{"formula": "MnRuO4", "sg": "I41md", "xc": "DFT-r2SCAN", "magnetic moment per atom [Bohr magnetons per atom]": 0.00}
{"formula": "Ba4As2Te", "sg": "I-42d", "case": "carriers: electrons", "xc": "PBEsol, with HSE06's band energies", "μe (best axis, full e–ph matrix elements) [cm²/Vs]": 57, "μe ⊥ c (tetragonal, trigonal or hexagonal) [cm²/Vs]": 31, "c-axis electron mobility (tetragonal, trigonal or hexagonal) [cm²/Vs]": 57, "n-type weighted mobility μn(md*/m0)^(3/2) [cm²/Vs]": 17, "electron momentum scattering time [fs]": 13, "magnitude of the Seebeck coefficient at an electron concentration of 10¹⁸ cm⁻³ in that model [uV/K]": 430}
{"formula": "tetragonal calcium iron arsenide", "sg": "I4/mmm", "xc": "DFT-r2SCAN", "maximum atomic magnetic moment μ_max [Bohr magnetons]": 2.80, "volume magnetization μ0M [T]": 0.00, "magnitude of the spin polarisation P at the Fermi energy [%]": 0.00, "energy by which FM order is favored over the best competing order [meV per magnetic atom]": -140.5, "measured": "ordered moment = 0.8 μB (for Fe)"}
{"formula": "Al2HfS5", "sg": "C2/m", "xc": "r²SCAN+rVV10", "volumetric mass density [g/cc]": 3.98, "energy above the convex hull of competing phases [meV/atom]": 37, "E_coh [eV per atom]": 5.12}